TlKH2I4 in I422 by B3LYP (remark: without LO-TO splitting) → highest zone-center phonon 644 cm-1